Simulation summary

1. pristine Si0.5Ge0.5(100) with buckled dimers in a p(2×2) arrangement, N atom (in C9H17HfN2; bonded to 2 C and Hf; one of 2 alike) of reacted HfCp(NMe2)3 (split into C9H17HfN2 (on Ge) and C2H6N (on Si)), surface coverage 0.82 nm⁻²: r²SCAN ΔSCF on r²SCAN+rVV10 geometries (remark: its lab check passed, but had no case like this; one random arrangement of the alloy; other products may be lower) BE(N 1s) relative to E_vac of the surface prior to adsorption (single-line experimental calibration) 403.12 eV
2. α-Al2O3(1-102) hydroxylated to 4.1 terminal OH and 4.1 bridging OH per nm², etch step *Al + *OH + HF(g) → *Al-F + H2O(g) (HF turning OH into H2O), 1.22 nm² slab model: r²SCAN+rVV10 (remark: not checked against measurements; no saddle was found) forward barrier from the starting geometry of the path 0.00 eV
3. tetragonal barium metatitanate, gadolinium incorporated on the titanium sublattice: DD-RSH-CAM (remark: the perfect host is probably unstable at 0 K; a further charge may be stable; this method missed its lab check) q_max (stable charge states) 1 e, q_min (lowest stable charge state) -1 e
4. gallium mononitride (GaN) in P63mc, No. 186, recoiling N atom, 192-atom wurtzite supercell at 0 K, primary knock-on atom bound to 4 Ga, driven away from one of them approx. 3° off that bond line, 68° from aiming at a bonded neighbour, inclined 107° to the c axis, launch line offset 1.4 Å from the N atom 4.3 Å ahead: r²SCAN molecular dynamics (remark: not checked against measurements; from the kinematics of one head-on collision with a free atom) kinematic threshold energy E_th of incident Xe ions for any lasting lattice damage 47.1 eV, E_min of electrons to transfer E_d (any surviving defect) 95.7 keV
5. amorphous multicomponent oxide with In, Ga and Zn cations in a mole ratio of 1:4:1, O atom (bonded to 1 In and 2 Ga; 2.52 Å from the defect) (the higher in coupling of 2 such) at an O vacancy holding one H (charge -1; as H on metal; the missing O was bonded to 1 In and 2 Ga; nearest metals Ga at 1.8 Å, Ga at 2.0 Å, In at 2.5 Å, Zn at 3.3 Å and Ga at 3.4 Å): LAK on r²SCAN geometries (remark: such values missed their lab check; a learned potential made the glass; it may ionize in a larger cell; metals trap two of the electrons, and in HSE06 such forms are almost never as stable as charge +1) C_Q(¹⁷O) 4.70 MHz
6. CuCl(110), reaction Cu(DME)* + Cl* → Cu vacancy + CuCl(DME)(g) (DME = 1,2-dimethoxyethane) at a top Cu atom (originally bonded to 3 Cl), 1.60 nm² cell: rev-vdW-DF2//r²SCAN+rVV10 (remark: not checked against measurements; the whole slab distorted, so it may not be the real surface) energy change on desorption of the etch product 1.80 eV
7. lone B ad-atom on Pd(111): PBEsol (remark: not checked against measurements) adsorption energy relative to the free atom (negative = bound) -6.991 eV
8. thermal Ir ALD on Ir(211) (Ir(hfac)(CO)2/purge/HCOOH/purge), doses: 10 Pa for 2 s then 100 Pa for 10 s, with 5 s purges, hfac: hexafluoroacetylacetonate: a mean-field microkinetic model on RPBE//rev-vdW-DF2 (worse than guessing on published processes) (remark: this model missed its lab check; every site acts as a step edge in the model; the precursor already loosens a ligand as it lands; the model has no sink for the precursor's carbon, so any that stays limits growth; no sign that the precursor is stable; the window has gaps) high-temperature end of the ALD window for a scan from 50 to 400 °C 400 °C
9. CO2 adsorbate on a hydroxylated monoclinic HfO2(001) surface with a bridging OH coverage of 7.6 per nm², molecularly adsorbed at 0.95 per nm²: r²SCAN+rVV10 (remark: a bond of the surface opens) E_def,surf 4.88 eV, deformation energy of the adsorbate 4.09 eV, adsorbate-surface interaction energy E_int at the adsorbed geometry -9.70 eV, dispersion component of the adsorption energy from the nonlocal correlation functional -0.23 eV, ΔZPVE upon adsorption 0.07 eV, ω_max of the adsorbate (harmonic) 1803 cm-1
10. ScAl in Pm-3m, Y migration by the vacancy mechanism, on Sc's site, paired with a vacancy of Sc: optB86b-vdW on r²SCAN geometries (remark: not checked against measurements) solute–vacancy binding energy (positive = attractive) 0.11 eV
11. a-HfO2-coated a-InGaZnO4, O atom (bonded to 1 H at 1.01 Å, 2 In at 2.13 to 2.30 Å and 1 Hf at 2.49 Å; bonded to the added H; 1.1 Å into the amorphous InGaZnO4 from the interface) at Hf on Ga's site with added H (charge +2; 2.3 Å into the amorphous InGaZnO4 from the interface) in a stack: r²SCAN ΔSCF on HSE06 geometries (remark: atoms' shifts narrowly missed their lab check; one small model of the interface; includes a wider rearrangement of the stack) ΔBE(O 1s) vs. the interior mean of defect-free amorphous InGaZnO4 1.34 eV
12. reaction TiI4* → TiI3* + I* on Al-terminated γ-TiAl(110) precovered with 8.8 CH3 per nm², lateral cell area: 1.37 nm²: harmonic transition-state theory on RPBE//rev-vdW-DF2 (remark: the surface itself rearranges; may include the slab's own magnetism; the layer rearranges into a lower form than its reference; the layer has a lower arrangement that the search missed; counts from the reactant's rearranged layer; the search may have missed a lower arrangement of the layer; may include a further rebuilding of the surface; the layer is metastable; may be too fast, as any rise to the separated fragments isn't counted; DFT didn't follow the whole path; the reactant is unbound in this method, so this means little) log10 of the forward rate constant in s⁻¹ at 200 °C 4.8, log10 of the forward rate constant in s⁻¹ at 300 °C 6.1, log10 of the forward rate constant in s⁻¹ at 400 °C 7.0
13. a-In-Zn-O (cation ratio In:Zn = 1:5), metal with a share of the trapped electrons at interstitial H (charge -1; with two electrons trapped on metals): r2SCAN (remark: such values missed their lab check; a learned potential made the glass; most sites may ionize in a larger cell; some sites include a lasting rearrangement of the glass; most sites are probably less stable than at charge +1) mean absolute ⁶⁷Zn quadrupolar coupling constant C_Q over 30 sites where that atom is Zn 22.4 MHz, minimum magnitude of the ⁶⁷Zn quadrupolar coupling constant C_Q over 30 sites where that atom is Zn 7.5 MHz, ⁶⁷Zn C_Q magnitude (max of 30 Zn sites) 44.4 MHz, standard deviation (1σ) of the magnitude of the ⁶⁷Zn quadrupolar coupling constant C_Q over 30 Zn sites 11.9 MHz, average of abs(C_Q) for zinc-67 over the 6 sites where it is bound to 2 O 41.9 MHz, average of abs(C_Q) for zinc-67 over the 24 sites where it is bound to 3 O 17.6 MHz
14. inward diffusion of C at the Al-terminated Al3Ti(110) surface, 1.4 C atoms/nm², from its most stable site on the surface to that up to 2.15 Å deep: rev-vdW-DF2 + harmonic transition-state theory (remark: not checked against measurements) decadic logarithm of the 200 °C rate coefficient in s⁻¹ 8.4, decadic logarithm of the 300 °C rate coefficient in s⁻¹ 9.2, decadic logarithm of the 400 °C rate coefficient in s⁻¹ 9.8
15. nickel monoaluminide (NiAl) in Pm-3m, No. 221, randomly placed Cl atoms on Ni sites, c = 11.8/100 per lattice site, or 24% relative to Ni sites only: r²SCAN on PBEsol geometries (remark: the lattice partly rebuilt itself on relaxing; a cell changed shape, which a film might not allow) approximate relative contribution of nickel to the PDOS at E_F 83 %, approximate relative contribution of aluminum to the PDOS at E_F 13 %, approximate relative contribution of chlorine to the PDOS at E_F 4 %
16. gaseous IrH2F, name: fluorodihydridoiridium: G0W0@ωB97X-D3(BJ)//ωB97X-D3(BJ) (remark: not checked against measurements) electron binding energy of occupied level 1, numbered downward from the highest with degenerate levels taken together 9.7 eV, electron binding energy of occupied level 2, numbered downward from the highest with degenerate levels taken together 10.2 eV, electron binding energy of occupied level 3, numbered downward from the highest with degenerate levels taken together 13.5 eV, electron binding energy of occupied level 4, numbered downward from the highest with degenerate levels taken together 13.7 eV, electron binding energy of occupied level 5, numbered downward from the highest with degenerate levels taken together 14.6 eV, electron binding energy of occupied level 6, numbered downward from the highest with degenerate levels taken together 15.5 eV
17. hydroxylated monoclinic ZrO2(001) surface bearing 7.5 bridging OH/nm², after 0.9 OH/nm² were substituted by Cl, A = 1.07 nm² per surface cell: r²SCAN+rVV10 pre-modification mean Bader charge of surface Zr that becomes bonded to 1 added Cl 2.67 e, mean net atomic charge (Bader) after modification, surface Zr with 1 added Cl neighbors 2.63 e, starting mean length of the surviving Zr–O back bonds at surface Zr to which 1 added Cl will be bonded 2.139 Å, ⟨d(Zr–O)⟩ of the intact back bonds after modification for surface Zr bonded to 1 of the added Cl atoms 2.127 Å
18. S on Si's site with added H near the interface of pseudomorphic Si0.75Ge0.25 on Si(001), 3.3 Å into the Si0.75Ge0.25 from interface 1: HSE06 (remark: one site in one model) total spin magnetic moment (q = 0) 1 μ_B, maximum Hirshfeld spin moment on a single atom (Si), charge state 0 0.08 μ_B
19. AlH(CH3)Cl* → AlH(CH3)* + Cl* step on the (001) face of Al/Cu-terminated η2-CuAl, indexed with b < c < a: rev-vdW-DF2 TS Al···Cl distance (bond cleavage) 3.20 Å, magnitude of the imaginary frequency at the transition state in the rigid-slab approximation 50 cm-1, net atomic Bader charges summed over the adsorbate in the transition state -0.65 e, ZPE correction to E_a,fwd -0.03 eV
20. amorphous multicomponent oxide with In, Ga and Zn cations in a mole ratio of 1:1:2, Zn atom (neighbours O at 1.90, 2.01 and 2.07 Å; H at 1.68 Å; nearest metal Zn at 2.63 Å; 1.68 Å from the defect) at interstitial H (charge -1; as H on metal; nearest metals Zn at 1.7 Å, Zn at 1.8 Å, Zn at 2.8 Å, Zn at 3.0 Å and In at 3.0 Å): r2SCAN (remark: not checked against measurements; a learned potential made the glass; usually not the lowest form at this charge; without the cell's charged background, about 0.2 eV higher per unit of positive charge; with the core hole its sign may differ) Zn 1s BE shift (initial state only) vs. mean Zn BE of the defect-free film -0.17 eV, Zn 1s binding energy shift without final-state effects, relative to the same atom in the absence of the defect -0.46 eV
21. OH-terminated amorphous SiO2 (4.1 OH nm⁻²), etch step (*O)2SiF2 + HCl(g) + NH3(g) → (*O)SiClF2 + *OH + NH3(g) (HCl breaking the Si-O back bond, with NH3 as the proton's relay; once the site has reacted with 1 HF), central Si with r(Si–F) = 1.57, 1.58 Å and r(Si–O) = 1.60, 1.61 Å before reaction, scissile bond 1.61 Å, A_cell = 1.45 nm²: r²SCAN+rVV10 (remark: this method missed its lab check on barriers; a higher saddle may lie on the way; one patch of a glass that a learned potential made; one site of one small amorphous model; the product is barely a minimum; the saddle covers only a later part of the step; the saddle covers only part of the step; the surface is metastable, as it has a lower form) energy barrier for the back reaction from the adsorbed product complex 0.01 eV
22. Aurivillius-phase SrBi2Ta2O9 in Cmc21, Mg on Bi's site: HSE06 (remark: the host's gap is unsure; not checked against measurements) (1+/1-) defect level above the top of the valence band 1.09 eV, (1+/1-) defect level below the bottom of the conduction band 2.67 eV
23. hafnium zirconate (HfZrO4) in Pc, No. 7, complex formed by scandium incorporated on the hafnium sublattice and a vacant oxygen site, ordered alloy, lowest-energy configuration for each charge state: HSE06 (remark: not checked against measurements) formation energy change ΔE_form at the VBM for defect charge +1 and a -1.5% hydrostatic change in cell volume 3 meV, formation energy change ΔE_form at the VBM for defect charge +1 and a +1.5% hydrostatic change in cell volume -14 meV, ΔE_form (-2% biaxial strain, (001) plane, q = +1, E_F at VBM) -119 meV, ΔE_form (+2% biaxial strain, (001) plane, q = +1, E_F at VBM) 31 meV, change in defect formation energy at -1% strain under uniaxial stress along [100], charge state +1, Fermi level at the VBM -14 meV, change in defect formation energy at +1% strain under uniaxial stress along [100], charge state +1, Fermi level at the VBM 5 meV
24. gas-phase dissociative electron attachment e⁻ + Pt(CO)3(CNMe) → Pt(CO)3⁻ + CNMe, CNMe: methyl isocyanide: r²SCAN-D4//ωB97X-D3(BJ) (remark: not checked against measurements) thermochemical threshold E_th(0 K) -0.61 eV